First-principles data

Q: What does DFT-r2SCAN give for orthorhombic Cu14GaGe (copper gallium germanide) (Amm2)?
A: The energy of formation is 0.01 eV/atom.

Q: What does DFT-r2SCAN give for orthorhombic SrCaZr2O6 (strontium calcium zirconium oxide) (Pmc21)?
A: The bulk modulus is 160 GPa.

Q: What does r2SCAN+rVV10 give for orthorhombic KAgS (potassium silver sulfide) (Pnma)?
A: The volume is 30.5 Å³/atom.

Q: What does DFT-r2SCAN give for rhombohedral BeGaBO4 (R3)?
A: The density is 4.09 g/cm³ and the cohesive energy is 5.96 eV/atom.

Task: estimate the DFT-PBEsol result for rhombohedral Sc2SeS (R3m).
Answer: shear modulus 63 GPa and Young's modulus 157 GPa

Q: What does r2SCAN+rVV10 give for the (001) orthorhombic KZnInSbAs surface (Pnma)?
A: The surface energy is 0.53 J/m2.

Q: What does DFT-PBEsol give for a (100)-oriented surface of cubic Ta6InSb (tantalum indium antimonide) (Pm-3)?
A: The surface energy is 2.24 J/m2.

Q: What does r2SCAN+rVV10 give for monoclinic AuAsTe (C2/c) (temperature: 300)?
A: The lattice thermal conductivity in its best direction at 300 K by the Boltzmann equation in r2SCAN is 5.06 W/(m K), the mean lattice thermal conductivity with one isotope of each element at 300 K by the Boltzmann equation in r2SCAN is 3.79 W/(m K), the share of the heat-carrying phonons' scattering that is by four-phonon collisions at 300 K by the Boltzmann equation in r2SCAN is 8.4 %, the free path beyond which half of the heat is carried at 300 K by the Boltzmann equation in r2SCAN is 45.2 nm, the lattice thermal conductivity along a at 300 K by the Boltzmann equation in r2SCAN is 4.58 W/(m K) and the lattice thermal conductivity along b at 300 K by the Boltzmann equation in r2SCAN is 1.95 W/(m K).

Task: estimate the r2SCANh result for monoclinic Zn2I5Cl (P21/m).
Answer: calculated least direct gap 2.34 eV, calculated band gap with spin-orbit coupling 2.26 eV, density 4.25 g/cm³ and energy above competing phases 14 meV/atom

Task: estimate the DFT-r2SCAN result for tetragonal Ra8Hg4Sn3Bi intermetallic (P4/mmm).
Answer: energy of formation -0.61 eV/atom

Q: What does anisotropic Eliashberg theory in r2SCAN give for orthorhombic YTc3Si2 (yttrium technetium silicide) (Cmcm) (spin-orbit: if heavy)?
A: The superconducting temperature by anisotropic Eliashberg theory in r2SCAN, with any correction for spin-orbit coupling is 3.1 K.

Task: estimate the DFT-r2SCAN result for hexagonal Sr3Ir2O8 (strontium iridium oxide) (P-62c).
Answer: energy of formation -1.98 eV/atom

Task: estimate the Meep, on r2SCAN result for C54 NbSi2 (Fddd).
Answer: wire-grid extinction ratio at 365 nm 50.9 dB and wire-grid transmittance at 365 nm 60 %

Q: What does r2SCAN+rVV10 give for a (112)-oriented surface of tetragonal phosphonium bromide (PH4Br) (P4/nmm)?
A: The surface energy is 0.39 J/m2.

Task: estimate the DFT-HSE06 result for AgBiGe2Se4 (Cm).
Answer: calculated band gap 0.80 eV

Task: estimate the AMSET without the carriers' screening of phonons (r2SCAN's bands fitted to HSE06's, with spin-orbit coupling) result for trigonal silicon carbide (SiC) (P-3m1) (temperature: 900, bands: hse06, carriers: holes, doping: 19).
Answer: mobility of holes at 900 K by AMSET 17 cm²/(V s), mobility of holes at 900 K by AMSET along the second-best axis 26 cm²/(V s), share of polar phonons in the pure crystal's scattering of holes at 900 K 82 %, rate at which polar phonons scatter holes in the pure crystal at 900 K 76.5 per ps, mobility with 10¹⁹ holes per cm³ at 900 K by AMSET 12 cm²/(V s) and conductivity with 10¹⁹ holes per cm³ at 900 K by AMSET 20 S/cm